DFT results

* hexagonal Sc5Sn3(10-10) in P63/mcm, Sn termination above Sc: DFT-r2SCAN γ_surf 1.30 J/m²
* tetragonal Fe5SiB2(101) in I4/mcm, a half layer of Si termination above Fe: DFT-r2SCAN γ_surf 2.66 J/m²
* tetragonal Cs3MnF7(110) in P4/mbm, a half layer of Cs2F2 termination above Cs: r2SCAN+U γ_surf 0.23 J/m²
* hexagonal PrPt4B(10-11) in P6/mmm, a half layer of Pr termination above B: DFT-r2SCAN γ_surf 1.58 J/m²
* rhombohedral ScFe6Ge4(01-12) in R-3m, Ge termination above 2 Fe: DFT-r2SCAN γ_surf 1.41 J/m²
* B1 InAs(100), InAs termination above InAs: DFT-r2SCAN γ_surf 0.42 J/m² [experiment: InAs (F-43m): surface energy 0.43 J/m² (single crystal, (110) face, indentation)]
* monoclinic Pt3Si(001) in C2/m, a half layer of Pt termination above Pt: DFT-r2SCAN γ_surf 1.82 J/m²
* tetragonal YbAu4(110) in I4/m, Au termination above Au and Yb: DFT-r2SCAN γ_surf 1.04 J/m²
* Ba2ZrTaO6 in Fm-3m, (100) surface, ending in half a plane of Ba2O2 over ZrTaO4: DFT-r2SCAN γ_surf 1.37 J/m²
* hexagonal Na2Nb2(P2O7)3(0001) in P63/m, a half layer of Na termination above Nb: DFT-r2SCAN γ_surf 1.11 J/m²
* tetragonal Ni3Pt(102) in P4/mmm, Ni3Pt termination above Ni3Pt: DFT-r2SCAN γ_surf 1.83 J/m²
* C6H8Cl2O4Pb2 in P21/c, (011) surface, ending in Cl over Cl, half a plane of Pb, H, HO, H5O, C, PbH, C3O, C, CO and Cl: r2SCAN+rVV10 γ_surf 0.36 J/m²
* tetragonal Sr4SnSe5(130) in I4, Sr4SnSe5 termination above Sr4SnSe5: r2SCAN+rVV10 γ_surf 0.46 J/m²
* Ge2SbTe4 in C2/m, (20-1) surface, ending in Te over Ge: r2SCAN+rVV10 γ_surf 0.23 J/m²
* monoclinic MgPdSi(100) in P21/c, Pd termination above MgSi: DFT-r2SCAN γ_surf 1.18 J/m²
* monoclinic Zn3Sb2(100) in C2/m, Zn termination above ZnSb: r2SCAN+rVV10 γ_surf 0.63 J/m²